Computed values

We ran r2SCAN+U on NaNiOsO4 (Pmc21) and found that its calculated density is 7.55 g/cc and its N(EF) is 0.207 per eV per atom.
We ran r2SCAN+rVV10 on hexagonal GdBrCl (P6_3mc) and found that its calculated density is 5.43 g/cc, its ΔE vs. competing phases is 4 meV atom⁻¹ and its cohesive energy of the solid is 4.56 eV/atom.
When orthorhombic copper molybdenum oxide Cu2MoO6 (Fddd) is calculated with DFT-r2SCAN, the net magnetic moment μ is 0.00 Bohr magnetons per atom.
Experimentally, Bi2O3 (α, monoclinic, P21/c) has a band gap of 2.85 eV. When orthorhombic bismuth oxide Bi2O3 (Fdd2) is calculated with DFT-r2SCAN, the calculated Eg is 2.81 eV.
When monoclinic Cs4LiInSn3 intermetallic (Cc) is calculated with DFT-HSE06, the calculated smallest valence-to-conduction band separation at the same k-point is 1.12 eV and the calculated fundamental gap including spin–orbit effects is 1.11 eV.
We ran r2SCAN+rVV10 on InBS3 (R-3) and found that its formation enthalpy is -0.55 eV/atom.
When monoclinic VSCl (P2_1/m) is calculated with r2SCAN+rVV10, the calculated density is 3.29 g/cc, the ΔE vs. competing phases is 32 meV atom⁻¹ and the cohesive energy of the solid is 4.53 eV/atom.
We ran r2SCAN+rVV10 on triclinic MgSO4·4H2O (P1) and found that its net magnetic moment μ is 0.00 Bohr magnetons per atom.
We ran DFT-r2SCAN on orthorhombic barium carbide BaC8 (Cmmm) (without spin polarization) and found that its formation enthalpy is -0.10 eV/atom.
When tetragonal Mg5P2Te2 (P-4m2) is calculated with r2SCAN+rVV10, the formation enthalpy is -0.84 eV/atom.
We ran r2SCAN+U, by a search for non-collinear orders on triclinic iron molybdenum oxide Fe3MoO6 (P-1) and found that its M_tot (noncollinear) is 0.00 μB per formula unit.
We ran DFT-r2SCAN on trigonal ZrCo3Ga2 intermetallic (P-3m1) and found that its net magnetic moment μ is 0.00 Bohr magnetons per atom.
When NiGe35Si4 (I-4) is calculated with DFT-r2SCAN, the mean atomic volume is 22.3 Å3/atom.
When rhombohedral K2Sr6CrTi4Os3O24 (R-3m) is calculated with r2SCAN+U, the calculated density is 6.24 g/cc and the ΔE vs. competing phases is 8 meV atom⁻¹.
We ran DFT-r2SCAN on tetragonal HfZrWAu intermetallic (P4/nmm) and found that its calculated density is 14.17 g/cc, its ΔE vs. competing phases is 122 meV atom⁻¹, its cohesive energy of the solid is 6.12 eV/atom and its N(EF) is 0.74 per eV per atom.
When the (211) face of cubic HfCoNi4 intermetallic (F-43m) is calculated with DFT-r2SCAN, the specific surface energy is 2.47 J/m².
When pyrite-type NiSe2 (Pa-3) (double counting: fixed, bands: r2scan, kelvin: 600) is calculated with r2SCAN+DMFT at 600 K with a fixed double counting, the smaller of the magnetic-ion shares of the valence and conduction band edge states in DMFT, taken as 0 when no gap exists or a wide band sets it is 0.00 %.
When V4SiAs4 (P21/m) is calculated with r2SCAN+rVV10, the mean atomic volume is 15.6 Å3/atom.
We ran DFT-r2SCAN on tetragonal ruthenium oxide RuO2 (101) (P4_2/mnm) and found that its specific surface energy is 1.60 J/m².
Experiment gives InSb (F-43m) a formation enthalpy of -7.44 kcal/mol (298 K). We ran r2SCAN+rVV10 on rock-salt InSb (Fm-3m) and found that its formation enthalpy is -0.06 eV/atom.
We ran DFT-r2SCAN on Zr5N6 (Cmcm) and found that its G is 111.7 GPa and its Young modulus is 289 GPa.
When monoclinic lanthanum indium oxide La3InO6 (C2/m) is calculated with a learned potential, on a structure that the potential relaxed and DFT didn't, the mean atomic volume of the structure optimised with a machine-learned potential and not with DFT is 15.37 Å3/atom, the energy of formation ΔEf from a machine-learned interatomic potential at the geometry optimized with that potential rather than DFT is -3.208 eV/atom and the MLP-predicted formation energy with respect to competing phases for a structure relaxed by the MLP only, without DFT is 108 meV atom⁻¹.
Experiment gives La2Te3 (I-43d) a band gap of 1.4 eV. When tetragonal lanthanum telluride La2Te3 (I-42d) (without spin polarization) is calculated with r2SCAN+rVV10, the calculated Eg is 1.27 eV.
When orthorhombic thallium lead bismuth oxide TlPb2BiO4 (Cmm2) is calculated with r2SCAN+rVV10, the bulk modulus B0 is 31 GPa.